Computed values

With r²SCAN+rVV10, we obtain for RuAl (100) with a TiN (100) overlayer a separation work of 5.40 J m-2, a shortest interatomic distance across the interface of 2.05 Å and an interfacial contact potential of -1.47 eV.
With r²SCAN+rVV10, we obtain for Fm-3m YN(100) on P42/mnm SnO2(100), fit 2 a separation work of 0.905 J m-2, a shortest interatomic distance across the interface of 2.35 Å and an interface dipole (ID) of -2.09 eV.
Calculations on P-62m TaN(10-11) on Fddd TiSi2(111) with r²SCAN+rVV10 yield a separation work of 2.30 J m-2, a shortest interatomic distance across the interface of 1.81 Å and an interfacial contact potential of -0.513 eV.
Calculations on CaMg<sub>2</sub>Sb<sub>2</sub> (10-11)/SiC<sub>2</sub>N<sub>4</sub> (111), fit 2 with r²SCAN+rVV10 with HSE06 band edges yield a VBM of CaMg<sub>2</sub>Sb<sub>2</sub> relative to SiC<sub>2</sub>N<sub>4</sub> of 2.84 eV and a CBM of CaMg<sub>2</sub>Sb<sub>2</sub> relative to SiC<sub>2</sub>N<sub>4</sub> of -1.55 eV.
With r²SCAN+rVV10, we obtain for CoCr<sub>2</sub>O<sub>4</sub> (100) with a CdSnAs<sub>2</sub> (100) overlayer a shortest interatomic distance across the interface of 2.09 Å and an interface dipole (ID) of -0.581 eV.
With r2SCAN, we obtain for the titanium nitride Ti<sub>6</sub>N [P-31m] a G of 78 GPa and a Young's modulus (Y) of 197 GPa.
With r²SCAN+rVV10 with HSE06 band edges, we obtain for P42/mnm MgF2(100) on Pm-3m TlBr(110) a VBM of MgF<sub>2</sub> relative to TlBr of -5.48 eV and a CBM of MgF<sub>2</sub> relative to TlBr of 2.30 eV.
Calculations on In0.8125Ga0.1875As/In0.6875Al0.3125P on InP(001) with HSE06 with spin–orbit coupling yield a CBM of In<sub>0.6875</sub>Al<sub>0.3125</sub>P relative to In<sub>0.8125</sub>Ga<sub>0.1875</sub>As of 0.842 eV, a VBM of In<sub>0.8125</sub>Ga<sub>0.1875</sub>As relative to In<sub>0.6875</sub>Al<sub>0.3125</sub>P of 0.571 eV, a calculated band gap of In<sub>0.8125</sub>Ga<sub>0.1875</sub>As of 0.421 eV and a calculated band gap of In<sub>0.6875</sub>Al<sub>0.3125</sub>P of 1.83 eV.
Calculations on Cd/CdSe (0001) with r2SCAN yield an interface energy of 0.325 J m-2.
With r2SCAN, we obtain for amorphous SiO2/HfO2 with an oxide layer of 75% Tm and 25% Pa (remark: a learned potential made the glass) a ΔVt of -0.113 V, an added stack thickness Δt of 2.68 Å and an energy difference ΔE per cation relative to the parent oxide crystal of 0.146 eV.
Calculations on SrTiO<sub>3</sub> (100) with a LaCu<sub>2</sub> (10-11) overlayer with r²SCAN+rVV10 (remark: this method failed a lab check: work of separation) yield a separation work of 2.31 J m-2.
Calculations on a PaAs (100) contact to BaMoO<sub>4</sub> (001) with r²SCAN+rVV10 with HSE06 band edges (remark: this method failed a lab check: a barrier's change between two metals on one substrate) yield an n-type Schottky barrier of 0.726 eV and a p-type Schottky barrier of 4.80 eV.
Calculations on Rh/BP (001) with r2SCAN yield an interface energy of 0.213 J m-2.
With PBEsol, we obtain for V5Se4 [I4/m] a cell volume per atom of 15.3 Å³/atom.
Calculations on the Al<sub>3</sub>Ti–a-HfO<sub>2</sub> interface with r2SCAN (remark: a learned potential made the glass) yield a metal work function after separation from the dielectric of 4.07 eV and an ideal work of separation with unrelaxed surfaces of 2.19 J m-2.
With r²SCAN+rVV10 with HSE06 band edges, we obtain for Pmmn RuB2(110) on I41/amd Mg2NF(001), fit 3 (remark: this method failed a lab check: a barrier's change between two metals on one substrate) an n-type Schottky barrier of 1.17 eV and a p-type Schottky barrier of 2.51 eV.
Calculations on MgAl<sub>2</sub>O<sub>4</sub> (110)/Li<sub>2</sub>Te (110) with r²SCAN+rVV10 with HSE06 band edges yield a VBM of MgAl<sub>2</sub>O<sub>4</sub> relative to Li<sub>2</sub>Te of -2.52 eV and a CBM of MgAl<sub>2</sub>O<sub>4</sub> relative to Li<sub>2</sub>Te of 1.83 eV.
Calculations on InI (010)/AgCd<sub>2</sub>GaS<sub>4</sub> (100) with r²SCAN+rVV10 with HSE06 band edges yield a VBM of InI relative to AgCd<sub>2</sub>GaS<sub>4</sub> of 1.32 eV and a CBM of InI relative to AgCd<sub>2</sub>GaS<sub>4</sub> of 0.507 eV.
With r²SCAN+rVV10, we obtain for ZnGa<sub>2</sub>S<sub>4</sub> (100) with a LuS (100) overlayer a shortest interatomic distance across the interface of 2.67 Å and an interface dipole (ID) of -2.42 eV.
With r²SCAN+rVV10 with HSE06 band edges, we obtain for SnTe (100)/Bi<sub>2</sub>OS<sub>2</sub> (001) a VBM of SnTe relative to Bi<sub>2</sub>OS<sub>2</sub> of 1.51 eV and a CBM of SnTe relative to Bi<sub>2</sub>OS<sub>2</sub> of 0.829 eV.
Calculations on F-43m ScPdSb(110) on I41/amd LuVO4(100) with r²SCAN+rVV10 yield a separation work of 1.47 J m-2, a shortest interatomic distance across the interface of 2.01 Å and an interface dipole (ID) of -0.637 eV.
With r²SCAN+rVV10, we obtain for BeSe (110) with a hexagonal MoTe<sub>2</sub> (0001) overlayer, fit 2 a separation work of 0.224 J m-2, a shortest interatomic distance across the interface of 3.67 Å and an interface dipole (ID) of 0.0490 eV.
Calculations on a hexagonal NbN (10-10) contact to ScVO<sub>4</sub> (110) with r²SCAN+rVV10 with HSE06 band edges (remark: this method failed a lab check: a barrier's change between two metals on one substrate) yield an n-type Schottky barrier of 1.07 eV and a p-type Schottky barrier of 3.07 eV.
Calculations on GdVO<sub>4</sub> (110) with a Li<sub>2</sub>S (111) overlayer with r²SCAN+rVV10 yield a separation work of 0.429 J m-2, a shortest interatomic distance across the interface of 1.92 Å and an interface dipole (ID) of -0.632 eV.
Calculations on Fd-3m Ca2Nb2O7(110) on Fd-3m Si(110) with r²SCAN+rVV10 yield a separation work of 1.07 J m-2 and a shortest interatomic distance across the interface of 1.73 Å.
Calculations on I4/mcm CuAl2(110) on P63/mmc LaSeF(0001) with r²SCAN+rVV10 with HSE06 band edges (remark: this method failed a lab check: a barrier's change between two metals on one substrate) yield an n-type Schottky barrier of -0.0867 eV and a p-type Schottky barrier of 2.53 eV.
Calculations on BeO (11-20) with a ScB<sub>2</sub> (10-11) overlayer with r²SCAN+rVV10 yield a shortest interatomic distance across the interface of 2.11 Å and an interface dipole (ID) of 0.136 eV.
Calculations on AcNi5Si3 [Cmcm] with r2SCAN yield a G of 72 GPa and a Young's modulus (Y) of 186 GPa.
Calculations on Au in the Ni matrix (T = 500 K) with r2SCAN yield a segregation free energy at grain boundaries (ΔF<sub>seg</sub>) of -0.606 eV, a segregation energy at the most favorable site of -0.970 eV and a volume increase per atom of solute in solid solution of 7.64 Å3.
With r²SCAN+rVV10 with HSE06 band edges, we obtain for a Sr<sub>2</sub>Nb<sub>5</sub>O<sub>9</sub> (001) contact to BeSe (100) (remark: this method failed a lab check: a barrier's change between two metals on one substrate) an n-type Schottky barrier of 2.14 eV and a p-type Schottky barrier of 1.20 eV.
Calculations on a ScPt<sub>3</sub> (110) contact to RbBr (110) with r²SCAN+rVV10 with HSE06 band edges (remark: this method failed a lab check: a barrier's change between two metals on one substrate) yield an n-type Schottky barrier of 1.92 eV and a p-type Schottky barrier of 3.44 eV.
With r2SCAN, we obtain for HfB2 on BAs(001) an interface energy of 2.62 J m-2.